DFT results

- Cd₃Na₂F₈ in #166: DFT-r2SCAN shear modulus of elasticity 13 GPa, Young's modulus 34 GPa
- CoFeB₂ in #11: DFT-r2SCAN shear modulus of elasticity 158 GPa, Young's modulus 396 GPa